| formula | symmetry | case | theory | result |
|---|---|---|---|---|
| TaNb2N3 | Amm2 | -1% uniaxial strain parallel to [100] | DFT-PBE | first-shell N bond distance (max.) 2.220 angstrom; strain averaged over the two transverse directions 0.212 % |
| InGa2N3 | Cm | (001) biaxial strain, ε = -3% | DFT-PBEsol | first-shell N bond distance (max.) 2.132 angstrom; out-of-plane strain normal to (001) 1.757 % |
| GaAlN2 | Pmn21 | at 4 GPa | DFT-PBEsol | first-shell N bond distance (max.) 1.942 angstrom; ΔV/V0 -1.942 % |
| Mn2Co2N | Cmmm | +0.5% uniaxial strain along [100] | DFT-PBE | first-shell N bond distance (max.) 1.966 angstrom; strain averaged over the two transverse directions -0.178 % |
| VWN2 | Amm2 | +3% uniaxial strain parallel to [001] | DFT-PBEsol | first-shell N bond distance (max.) 2.168 angstrom; strain averaged over the two transverse directions -0.554 % |
| HfSnGeSi3N8 | Pm | under 6 GPa | DFT-PBE | first-shell N bond distance (max.) 2.065 angstrom; ΔV/V0 -4.299 % |
| GaAlBN3 | Cm | under 16 GPa | r2SCAN+D3(BJ) | first-shell N bond distance (max.) 1.827 angstrom; ΔV/V0 -7.334 % |
| TiNbN2 | C2/m | -0.75% uniaxial strain parallel to [010] | DFT-PBEsol | first-shell N bond distance (max.) 2.187 angstrom; strain averaged over the two transverse directions 0.214 % |
| wurtzite-derived ZnSiN2 | - | -3% uniaxial strain parallel to [010] | DFT-PBEsol | first-shell N bond distance (max.) 1.752 angstrom; strain averaged over the two transverse directions 0.778 % |
| Hf3Nb2WN6 | Cmmm | under 20 GPa | DFT-PBEsol | first-shell N bond distance (max.) 2.182 angstrom; ΔV/V0 -5.419 % |
| GaBN2 | Pmm2 | - | r2SCAN+rVV10 | first-shell N bond distance (max.) 1.555 angstrom |
| Sc4InN5 | Immm | (100) biaxial strain, ε = +1.5% | DFT-PBEsol | first-shell N bond distance (max.) 2.331 angstrom; out-of-plane strain normal to (100) -0.706 % |